Calculated properties

Pd substituting for Au in AuCo2Sn (P-6m2) (25% Pd) was studied in DFT (PBEsol), where its electronic density of states near the Fermi level (within about 0.4 eV) equals 1.126 states/eV per atom, its spin polarization near the Fermi level equals -58.90 %, its net magnetic moment of the simulation cell (spin only) equals 9.78 μB and its max. atomic spin moment m_s equals 1.236 μB. Within DFT (PBEsol), RhCuAl₄(100) (I422, no. 97) (film 9.1 angstroms in thickness) (remark: doubtful) is found to have an electronic density of states near the Fermi level (within about 0.2 eV) of 0.395 states/eV per atom. HfSnO4 (Pmma) was studied in PBE0@PBE, where its calculated E_gap equals 5.4 eV. MgLaGa (P-62m) was studied in DFT (PBE), where its elastic stiffness constant C33 equals 87.54 GPa and its elastic stiffness constant C44 equals 46.75 GPa. Within MACE-MPA-0 (machine-learned potential), Sr₃CaPb₂Ti₂O₁₂ (P4̄, no. 81) is found to have an average volume per atom of 14 Å³ per atom. Within DFT-LDA, an ultrathin sheet of rhombohedral CrCl₃ (R3̄, no. 148) (thickness of 2 layers) is found to have a cleavage energy of 0.2 J/m^2. Within DFT-LDA, Cl_O in Y₂O₃ (R3̄c, no. 167) (site fraction 1/18) is found to have an a of 5.756 Å, a cell parameter along the c axis of 15.13 Å, a doped-site bond distance d_avg, averaged over the 4 nearest neighbours of 2.676 Å and a relative change in volume per atom of 3.843 %. Within WC, Ti₂CuAl(110) (Pmmm, no. 47) (film 6.9 angstroms in thickness) is found to have a vacuum work function of 4.3 eV. Hf-site vanadium in a sheet of HfSTe (14.3% V-doped, at an in-plane biaxial strain of +2%) was studied in HSEsol (remark: doubtful: the k-mesh, or the interpolation on it, may be too coarse), where its calculated largest gap near E_F equals 0.491 eV, its calculated energy gap between occupied and unoccupied states equals 0.273 eV, its net magnetic moment of the simulation cell (spin only) equals 1 μB and its max. atomic spin moment m_s equals 2.531 μB. Within optB86b-vdW, an ultrathin sheet of W₂MoS₄Se₂ (Cm, no. 8) (thickness of 2 layers) (remark: doubtful) is found to have a conduction band minimum below the vacuum level of 4.0 eV. BAlN₂(010) (Pmn2₁, no. 31) (film 10.1 angstroms in thickness) was studied in DFT (PBEsol), where its mean NN distance equals 1.638 Å, its z_max − z_min of the slab's atomic positions equals 9.095 Å and its minimum distance between any two atoms equals 1.535 Å. Within DFT (PBEsol), the (100) surface of PrCoMnSi2 (I-4m2) (4.0 Å film) is found to have a vacuum work function of 3.9 eV.